First-principles data

SevenNet-0 (machine-learned potential) predicts that NiGe4 [P3121] has a bulk modulus of 76 GPa. r2SCAN meta-GGA predicts that Na2InFeO4 [P2/m] (remark: doubtful) has a hole mass (harmonic mean over directions) of 2.244 m_e. r2SCAN meta-GGA predicts that Ba3CaCo2O8 [P-3m1] (remark: not the ground state) has a volume of 16.2 Å³ per atom. rev-vdW-DF2 predicts that ZrTi2Se6 [C2/m] has a formation energy of -1.20 eV per atom. DFT (PBEsol) predicts that RbLiH2Br2Cl2 [C2] (uniaxial strain ∥ [010]: -1.2%) has a volume of 24.6 Å³ per atom. LDA (VWN) predicts that NaCl-type GaSb has a density of states within about 0.2 eV of the Fermi level of 0.572 states/eV per atom and a mean Fermi velocity of 11.48 10⁵ m/s. HSEsol+SOC gives Mg5Ru4In [P4/mmm] a theoretical band gap of 0.00 eV. r2SCAN meta-GGA predicts that CaGaSn [P63/mmc] has a formation energy of -0.59 eV per atom. rMS-RPBEl predicts that RuNi3Ge2Si2 [Amm2] (remark: doubtful: it includes the strain energy of another functional's geometry) has a formation energy of -0.34 eV per atom. EV93 gives Zn2HgSe3 [P1] (lattice fixed to that of Zn2HgS3) (remark: doubtful) a mean electron effective mass of 0.17 electron masses. PBEsol+DMFT predicts that Co [Fm-3m] (-1% uniaxial strain along [001]) has a largest lasting moment of a d shell in the paramagnet of 0.657 μB, a largest instantaneous moment of a d shell of 1.590 μB and a mass enhancement of the quasiparticles of 2.079. DFT-LDA gives Pb5Ge6C [Pm] a density of states within about 0.4 eV of the Fermi level of 0.409 states/eV per atom. r2SCAN meta-GGA gives CuInSeS [Cc] (P1 configuration, 67% heteroatomic pairs) a volume of 22.8 Å³ per atom. HSE06 hybrid DFT predicts that wolframite-type ScTaO4 (uniaxial strain ∥ [010]: +2.4%) has a theoretical band gap of 5.72 eV. r²SCAN+rVV10 gives C2N2O6S2 [C2/c] (under 3 GPa pressure) a theoretical smallest direct gap of 4.087 eV. mBEEF gives MgSnC2N4 [R-3m] a mean electron effective mass of 0.66 electron masses. DFT (PBEsol) predicts that NiSb2O6 [Cmmm] has a volume of 11.3 Å³ per atom. r2SCAN meta-GGA gives WGa2OF5 [I4mm] a formation energy of -2.05 eV per atom. N12 predicts that BaCF [C2/m] ([100]–[010] shear strain: +4.5%) has a mean electron effective mass of 0.95 electron masses. Measurements on Bi2GeO5 (orthorhombic, Cmc21) find an optical gap of 3.35 eV (powder, nanostructure, from absorption edge near 370 nm, nanosheet microflowers, UV-vis diffuse reflectance). r2SCAN meta-GGA predicts that Bi2GeO5 [Cmc21] (+3% equibiaxial strain in (001)) has a theoretical band gap of 3.06 eV. DFT-LDA predicts that C6H18Cl2N2Pd [C2/m] has a theoretical smallest direct gap of 2.128 eV. HSE06 hybrid DFT gives La2TiZnAs2O2 [P-4m2] (uniaxial strain ∥ [100]: -0.75%) a density of states within about 0.2 eV of the Fermi level of 0.348 states/eV per atom, an energy relative to the unstrained cell of 0.447 meV/atom and a uniaxial stress, positive in tension of -0.985 GPa. BEEF-vdW gives Ir3Co4 [Immm] a density of states within about 0.2 eV of the Fermi level of 1.417 states/eV per atom, a spin polarisation near the Fermi level of -11.45 % and a largest spin moment on one atom of 1.487 μB. r2SCAN meta-GGA gives Cs3Cu2I [P4/mmm] (lattice fixed to that of Cs3Au2I) an elastic constant C33 of 17.72 GPa, an elastic constant C44 of 7.02 GPa, a Poisson's ratio (Hill average) of 0.241, a longitudinal speed of sound in a polycrystal of 2.190 km/s, a transverse speed of sound in a polycrystal of 1.280 km/s and an elastic Debye temperature of 120.9 K. DFT-LDA predicts that gamma-ZrH (-0.8% equibiaxial strain in (001)) has a density of states within about 0.2 eV of the Fermi level of 0.564 states/eV per atom, an energy relative to the unstrained cell of 0.831 meV/atom and a mean in-plane stress, positive in tension of -1.117 GPa. r2SCAN meta-GGA predicts that cubic PbTiO3 [Pm-3m] has a theoretical smallest direct gap of 1.965 eV. MACE-MPA-0 (machine-learned potential) predicts that Ag2MgCl2I2 [I4/mmm] (under 1.5 GPa pressure) has a volume of 27.3 Å³ per atom. TM gives BeMnO2 [I-42d] (lattice fixed to that of BeCdO2) a net magnetic moment of 1.25 μB per atom. DFT (PBEsol) predicts that Ti2Pd2GeSi [Pmc21] has a lowest optical phonon at the zone centre (negative if imaginary) of 96.84 cm⁻¹. vdW-DF-cx predicts that NbPt2SSe5 [P3m1] has a density of states within about 0.2 eV of the Fermi level of 0.389 states/eV per atom. r2SCAN meta-GGA gives ordered Sn0.1875Ge0.75Si0.0625 [P3m1] a volume of 24.8 Å³ per atom. LC-ωPBE predicts that Cd3BeS2Te2 [Pm] (-1.5% biaxial strain in the (001) plane) has a theoretical band gap of 6.09 eV.